DFT results

When LiLu4ScS8 [F-43m] (using the LiLu4AlS8 cell parameters) is calculated with LAK, the hole eff. mass (directional harmonic avg.) is 0.757 mₑ.
When AlPO4 [I-4] (-1.5% (001) biaxial strain) is calculated with PBEsol (remark: doubtful), the hole eff. mass (directional harmonic avg.) is 5.065 mₑ.
We ran PBE+D3(BJ) on Cs5RbF6 [P-3m1] and found that its hole eff. mass (directional harmonic avg.) is 3.241 mₑ.
We ran LDA on a sheet of GaTe and found that its hole eff. mass (directional harmonic avg.) is 2.129 mₑ.
We ran PBE+D3(BJ) on ordered SnS1.25Se0.75 [Pm] and found that its hole eff. mass (directional harmonic avg.) is 0.589 mₑ.
We ran vdW-DF on NiAs-type BaO [P63/mmc] (-1.6% uniaxial strain along [1-100]) and found that its hole eff. mass (directional harmonic avg.) is 0.814 mₑ, its strain energy is 1.306 meV/atom and its uniaxial stress (tension positive) is -1.216 GPa.
We ran r2SCAN on CdLaYO4 [I4mm] and found that its hole eff. mass (directional harmonic avg.) is 1.200 mₑ.
When ordered Ba0.5Sr0.5TiO3 [Pmm2] (uniaxial strain ε = +0.8% along [001]) is calculated with LDA (remark: doubtful), the hole eff. mass (directional harmonic avg.) is 1.192 mₑ.